Crystal	Space group	System	Theory	Remark	Result
amorphous TiSi2O6	-	reaction Si-O + NH3 → Si-NH2 + H-O of one molecule with one Si-O bond, at one 1.61 Å bond picked for a low product, with the attacked Si bonded to 4 O, and the leaving O to 1 Si and 1 Ti at an angle of 159° to the bond, with the molecule beside it, before it reacts	r2SCAN+rVV10	a learned potential made the glass; other bonds change too	attacked-Si Bader charge 3.24 e; Bader charge on the leaving O atom -1.38 e; Bader charge on the N atom of the molecule -1.46 e; transferred-H Bader charge 0.48 e
GaP	F-43m	in shear on (111) along [-1-12], other stresses relaxed	r²SCAN	-	Cauchy shear stress τ under 1.4% shear deformation 0.68 GPa; Cauchy shear stress τ under 3.5% shear deformation 1.76 GPa; Cauchy shear stress τ under 7% shear deformation 3.65 GPa; Cauchy shear stress τ under 10.5% shear deformation 5.64 GPa; Cauchy shear stress τ under 14% shear deformation 7.70 GPa; Cauchy shear stress τ under 17.5% shear deformation 9.74 GPa
zircon-type hafnium silicate	-	Y–vacancy complex (Y$_{Hf}$–V$_{O}$), charge 0, spin 1/2, about Cs symmetry, nucleus: O with 1 Si at 1.62 Å and 2 Hf at 2.13 to 2.29 Å, 1.62 Å from the atom with the most spin, mean of 2 alike	DD-PBE0 on HSE06 geometries	this charge is never the stable one	¹⁷O A$_{iso}$ -31.8 MHz; anisotropic part b of the ¹⁷O hyperfine interaction (A∥ = a$_{iso}$ + 2b) -9.78 MHz; ¹⁷O quadrupolar coupling constant C$_Q$ -3.07 MHz; N↑ − N↓ in the atom's Voronoi cell 0.057 electrons
amorphous InGaZnO4 of low density (5.24 g/cm³)	-	O atom (neighbours Ga at 1.85 Å (which has 4 O), Zn at 2.10 Å (4 O), In at 2.22 Å (5 O), In at 2.25 Å (5 O)), defect-free, quenched sample 7, 1 eV broadening, energy scale calibrated to ZnO's measured peak	r2SCAN with a full core hole	not checked against measurements; a learned potential made the glass	O K-edge XAS peak cross-section (1st of 4 peaks) 1.47 Mb; σ$_{peak}$ (O K-edge, 2nd of 4 peaks) 0.69 Mb; peak absorption cross section σ$_{peak}$ at the oxygen K edge (3rd peak out of 4) 0.68 Mb; σ$_{abs}$ at the 4th of 4 O K-edge maxima 0.60 Mb
O vacancy near the interface between amorphous Al$_2$O$_3$ and monolayer MoS$_2$, Al$_2$O$_3$ on top	-	a-Al$_2$O$_3$ side, 1.5 Å from interface 1, site with 3 Al nearest neighbors	r2SCAN+rVV10	one site in one model; one charge is only metastable; includes a wider rearrangement of the stack; not converged with the cell's size; a charge may be bound only by the small cell; a lower structure may be missing; the same calculation in HSE06 missed its lab check	ε(+2/+1) − E$_{VBM}$ (monolayer MoS$_2$) 3.16 eV
TaN (tantalum nitride)	No. 189	Au$_{i}$ diffusion	r²SCAN	-	net atomic charge of Au from Bader analysis, lowest-energy state -1.23 e; magnetic moment of the gold atom in the minimum-energy configuration 0 μ_B; defect-induced volume change upon relaxation, lowest-energy state 23.6 Å³; shortest Au–Ta interatomic distance in the most stable configuration 2.31 Å; shortest Au–N interatomic distance in the most stable configuration 2.66 Å
non-crystalline SiOₓ of composition x = 1.75 (Si$_{40}$O$_{70}$ cell)	-	reaction Si-Si + H2 → Si-H + H-Si of one molecule with one Si-Si bond, one 2.37 Å bond taken as a low-TS, low-product site, its attacked Si bound to 3 O and 1 Si and its leaving Si bound to 3 O and 1 Si at 107°, 110° and 112° to the bond	r2SCAN on r2SCAN+rVV10 geometries	the same calculation in r2SCAN+rVV10 missed its lab check on reaction energies; the glass is a bond-switching model	Δ$_r$E relative to the infinitely separated molecule and glass, negative if exoergic -0.08 eV
C	Fd-3m	Se on C's site, net spin 1 μB at charge -1 and 0 μB at charge -2, in a metastable form at charge -1	r²SCAN	such energies were too low in their lab check	vertical photoionisation energy for electron release from charge state -2 0.56 eV; vertical emission energy for recombination of a valence band hole with the defect in charge state -2 3.80 eV
amorphous InZnO_x (In/Zn = 1/2)	-	In atom (bonded to 6 O; 2.61 Å from the defect) at interstitial H (charge -1; as a hydroxyl; nearest metals In at 2.4 Å, Zn at 2.5 Å, Zn at 2.5 Å, In at 2.6 Å and Zn at 3.4 Å)	LAK on r2SCAN geometries	such values missed their lab check, which had only other elements; a learned potential made the glass; it may ionize in a larger cell; metals trap two of the electrons, and in HSE06 such forms are almost never as stable as charge +1	C_Q(¹¹⁵In) 93 MHz
gaseous SnCl(NMe2)2	-	name: chlorobis(dimethylamido)tin	binary-encounter-Bethe (BEB) theory on G0W0 levels//ωB97X-D3(BJ)	not checked against measurements	total cross section for ionization by electron impact at 50 eV 24.3 Å²; total cross section for ionization by electron impact at 70 eV 25.3 Å²; total cross section for ionization by electron impact at 100 eV 24.2 Å²; total cross section for ionization by electron impact at 200 eV 18.8 Å²; total cross section for ionization by electron impact at 500 eV 10.8 Å²; total cross section for ionization by electron impact at 1000 eV 6.50 Å²
α-cristobalite SiO2(101) with 2.4 OSiMe3 and 2.4 OH per nm²	-	one impact of a neutral 25 eV Ar atom, incident along the normal, on a line that passes 1.79 Å from H 0.4 Å above the top and 1.19 Å from H 0.1 Å below the top, slab at 0 K	r2SCAN molecular dynamics	one trajectory, not a mean	maximum depth d$_{max}$ of Ar below the topmost host atom (negative above it) 2.99 Å; smallest projectile–C internuclear distance during the collision 2.45 Å; smallest projectile–H internuclear distance during the collision 1.82 Å; smallest projectile–O internuclear distance during the collision 1.84 Å; smallest projectile–Si internuclear distance during the collision 1.71 Å
ScAl	No. 221	W at the Al position (W$_{Al}$)	r²SCAN	-	partial charge on tungsten from Bader analysis -2.02 e; W magnetic moment 0 μ_B; relaxation volume -1.2 Å³; shortest W-Sc interatomic distance 2.89 Å; shortest W-Al interatomic distance 3.28 Å
amorphous form of In$_2$O$_3$	-	In atom (bonded to 6 O; 2.89 Å from the defect) at interstitial H (charge -1; as a hydroxyl; nearest metals In at 2.5 Å, In at 2.6 Å, In at 2.8 Å, In at 2.9 Å and In at 3.0 Å)	LAK on r2SCAN geometries	such values missed their lab check, which had only other elements; a learned potential made the glass; it may ionize in a larger cell; metals trap two of the electrons, and in HSE06 such forms are almost never as stable as charge +1; includes a lasting rearrangement of the glass	C_Q(¹¹⁵In) -109 MHz
one He atom on free-standing monolayer 1H-MoS2 with a vacancy of one Mo and all its six S neighbours	-	in its physisorption well	r2SCAN+rVV10	-	calculated band gap at Γ for a periodic sheet of 74 atoms 0.27 eV
the Si vacancy on Mo/Si-terminated C11b MoSi2(103)	-	ideal cut	PBEsol + transition-state theory with r2SCAN vibrations	the same calculation in r2SCAN missed its lab check on pure metals' adatoms; this ideal face wouldn't be stable in equilibrium; may not be converged with the cell's size	base-10 logarithm of the surface mass-transport coefficient δD in cm³ s⁻¹ in the [010] direction at 100 °C, stoichiometric material -44.1; base-10 logarithm of the surface mass-transport coefficient δD in cm³ s⁻¹ in the [010] direction at 300 °C, stoichiometric material -32.3; base-10 logarithm of the surface mass-transport coefficient δD in cm³ s⁻¹ in the [010] direction at 400 °C, stoichiometric material -29.0
CH$_3$I on the θ-CuAl$_2$(101) surface terminated by Al and Cu	-	-	rev-vdW-DF2	this method missed its lab check	adsorption energy, with more negative values meaning stronger binding -0.44 eV; ΔE$_f$ (vs. CH$_4$(g), HI(g), H$_2$(g)) 0.22 eV
GaMe3 adsorbed on bare zinc-blende ZnS(110)	-	coverage 0.82 per nm², intact	r2SCAN+rVV10	this method missed its lab check	E$_{ad}$ (negative values indicate attraction to the surface) -1.01 eV
the reaction Hf(cyclo[CCHCHCHCH])(N(CH3)2)3* → Hf(N(CH3)2)3* + cyclo[CCHCHCHCH]* on Si-terminated HfSi(210) (axes b < c < a)	-	-	harmonic transition-state theory on rev-vdW-DF2	this method missed its lab check on barriers	300 °C reverse rate constant per site at unit coverages, log10(k/s⁻¹) 0.5
Al(dmap)I2 adsorbed on Al/Cu-terminated η2-CuAl(001) (axes b < c < a)	-	dmap: 1-dimethylamino-2-propoxide	rev-vdW-DF2	this method missed its lab check on binding energies; some starts fell apart, so it may be short-lived	free energy of adsorption with harmonic vibrational contributions at 200 °C and 10 Pa -0.89 eV; free energy of adsorption with harmonic vibrational contributions at 300 °C and 10 Pa -0.58 eV; free energy of adsorption with harmonic vibrational contributions at 400 °C and 10 Pa -0.28 eV
TaAl$_3$ (tantalum trialuminide)	No. 139	TiAl3-type (D022) structure, pulled in tension along [001] under a constant hydrostatic pressure of 8 GPa, other stresses allowed to relax, with stress and strain zeroed at the pressurized state	r²SCAN	-	ΔV/V$_0$ at 15% tensile strain 11.2 %
surface reaction Ni(CH$_2$CHCH$_2$)$_2$(ads) → Ni(CH$_2$CHCH$_2$)(CH$_2$CHCH)(ads) + H(ads) on Ni/Si-terminated NiSi(111) initially covered with CH$_3$ at 5.2 per nm²	-	lateral cell area: 1.16 nm²	rev-vdW-DF2	this method missed its lab check on clean surfaces' barriers; the surface itself rearranges; the layer rearranges into a higher form than its reference, and a lower one may exist; it binds differently on the clean surface	coverage-induced shift of the transition-state energy from its clean-surface value, both relative to the gas phase 2.93 eV
Rh(Me-amd)(CO)$_2$(g) + NH$_2$(g) → Rh(CH$_3$NC(CH$_2$)NCH$_3$)(CO)$_2$(g) + NH$_3$(g)	-	Me-amd: N,N'-dimethylacetamidinate	ωB97X-D3(BJ)	-	Hirshfeld charge q(Rh) in the first product 0.22 e; d(N–H) of the new bond in the second product 1.01 Å; Mayer bond order of the new N-H bond in the second product 1.00; partial atomic charge of nitrogen in the second product (Hirshfeld method) -0.33 e
RuSi	Pm-3m	interstitial Pd	PBEsol on r2SCAN geometries	not checked against measurements; it pushes an atom of Si off its site	dissolution energy of Pd, referenced to bulk Pd 7.46 eV
4H-SiC	P63mc	Ga on Si's site next to O on C's site, 4H polytype, charge 0, spin 1/2, on the hexagonal site of Si and the quasi-cubic site of C, about C1 symmetry, nucleus: Si with 4 C at 1.84 to 1.89 Å, 3.15 Å from the atom with the most spin	PBEsol on HSE06 geometries	-	N↑ − N↓ in the atom's Voronoi cell 0.017 electrons